Calculated properties

With DFT (PBEsol), we obtain for orthorhombic Ti<sub>2</sub>N<sub>2</sub>O (Cmc2<sub>1</sub>) a lowest optical-branch frequency at the BZ center (negative for an imaginary mode) of 105.2 cm^-1 and a direction-averaged optical dielectric constant of 6.027.
Calculations on wurtzite AlN (P63mc) (at 3 GPa) with PW91 yield a lowest optical-branch frequency at the BZ center (negative for an imaginary mode) of 239.0 cm^-1 and a direction-averaged optical dielectric constant of 4.482. In experiments on AlN (P63mc) at ambient pressure, the electronic permittivity is 4.6.
Calculations on tetragonal GaAlO<sub>3</sub> (I4/mcm) with DFT (PBE) yield a lowest optical-branch frequency at the BZ center (negative for an imaginary mode) of -334.0 cm^-1.
Calculations on Al3SbAs2 (P3m1) with DFT-LDA yield a lowest optical-branch frequency at the BZ center (negative for an imaginary mode) of 53.97 cm^-1.
Calculations on GeSi7C7Sn (P3m1) with GFN1-xTB (tight binding) yield a lowest optical-branch frequency at the BZ center (negative for an imaginary mode) of 53.61 cm^-1.
With DFT (PBEsol), we obtain for monoclinic YSc<sub>2</sub>GaN<sub>4</sub> (P2/m) a lowest optical-branch frequency at the BZ center (negative for an imaginary mode) of -87.81 cm^-1.
With MACE-MPA-0 (machine-learned potential), we obtain for orthorhombic Mg<sub>3</sub>SiTe (Pmmm) a lowest optical-branch frequency at the BZ center (negative for an imaginary mode) of -149.2 cm^-1.
Calculations on CdZnSi2O6 (R3) with MACE-MPA-0 (machine-learned potential) yield a lowest optical-branch frequency at the BZ center (negative for an imaginary mode) of 82.88 cm^-1.